DFT results

- monoclinic Co2FeS4 in C2/m: PBEsol average DOS within approximately ±0.2 eV of the Fermi level 0.571 states/eV per atom, spin polarisation near the Fermi level -14.53 %, Voigt–Reuss–Hill shear modulus 74.12 GPa, Hill-averaged Young's modulus 184.6 GPa, largest local magnetic moment (spin contribution) 0.774 Bohr magnetons, polycrystalline Poisson's ratio ν (Hill average) 0.245
- orthorhombic B4CrFe2Mg in Pmmm: LDA average DOS within approximately ±0.2 eV of the Fermi level 0.437 states/eV per atom, spin polarisation near the Fermi level 6.41 %, largest local magnetic moment (spin contribution) 0.961 Bohr magnetons
- rhombohedral Mn3Se6V in R-3: PBEsol average DOS within approximately ±0.2 eV of the Fermi level 0.689 states/eV per atom, spin polarisation near the Fermi level -5.72 %, largest local magnetic moment (spin contribution) 2.753 Bohr magnetons
- hexagonal PtSe2Zr6 in P-62m: r2SCAN+rVV10 average DOS within approximately ±0.2 eV of the Fermi level 0.449 states/eV per atom